| crystal | symmetry | case | theory | remark | top zone-centre optical mode [1/cm] |
|---|---|---|---|---|---|
| In6NP4As | P3m1 | - | BEEF-vdW | without LO-TO splitting | 461 |
| hcp Ru | P63/mmc | +1.6% biaxial strain in the (0001) plane, other dimensions held | EAM (force field) | without LO-TO splitting | 333 |
| Mn₄Ta₂GeSi | P4/mmm, No. 123 | - | HSE06 | doubtful: it relaxed to a cell whose proportions differ from the given one's by over 8%; without LO-TO splitting | 271 |
| Cu₂SrSiSe₄ | I222, No. 23 | - | MACE-MPA-0 (machine-learned potential) | without LO-TO splitting | 371 |
| Ag₂Ir₂Ca₃SrN₂ | Fmmm, No. 69 | - | SevenNet-0 (machine-learned potential) | without LO-TO splitting | 881 |
| Co₃Pt₂Fe₃ | P-4m2, No. 115 | - | EAM (force field) | without LO-TO splitting | 276 |
| RuCu8 | I4/mmm | - | PET-OMat-S (machine-learned potential) | without LO-TO splitting | 222 |
| AlLiPdSc | I-4m2, No. 119 | - | MACE-MPA-0 (machine-learned potential) | without LO-TO splitting | 366 |
| SnCdSeTe | - | 2D sheet, under an in-plane biaxial strain of +1% | LDA | doubtful: the smearing may have much effect on the result; without LO-TO splitting | 184 |
| strontium superoxide | C2/c, No. 15 | - | SevenNet-l3i5 (machine-learned potential) | without LO-TO splitting | 1126 |
| LiAg2TaSe4 | P-42m | - | AM05 | without LO-TO splitting | 401 |
| In2GaAl2Sb5 | I-4m2 | - | PET-OMAD-S (machine-learned potential) | without LO-TO splitting | 315 |
| Sn₂LiLu | P4/nmm, No. 129 | - | PET-OMAD-S (machine-learned potential) | without LO-TO splitting | 366 |
| Co3AgCu4 | Pmm2 | - | EAM (force field) | without LO-TO splitting | 279 |
| CI₃F | Pnma, No. 62 | - | rVV10 | without LO-TO splitting | 923 |
| Ag₅Pd₄ | Immm, No. 71 | - | PBEsol | without LO-TO splitting | 187 |
| Cu₄AuIr | Pmmm, No. 47 | - | PET-OMat-S (machine-learned potential) | without LO-TO splitting | 218 |
| Al₅IrNb₂ | C2/m, No. 12 | - | PET-OMat-S (machine-learned potential) | without LO-TO splitting | 385 |
| HfIrNiSi2 | Cccm | - | SevenNet-l3i5 (machine-learned potential) | without LO-TO splitting | 515 |
| InCoRuZr | F-43m, No. 216 | - | PBEsol | without LO-TO splitting | 208 |
| CrHf₄C₂Te | P-6m2, No. 187 | - | PET-OMat-S (machine-learned potential) | without LO-TO splitting | 535 |
| CuPbO₂ | Cmmm, No. 65 | - | vdW-DF-cx | without LO-TO splitting | 486 |
| SrLaRu2Si2 | P4mm | - | HSE06 | without LO-TO splitting | 373 |
| Ga₂Li₂Se₃Te | C2, No. 5 | - | SevenNet-0 (machine-learned potential) | without LO-TO splitting | 298 |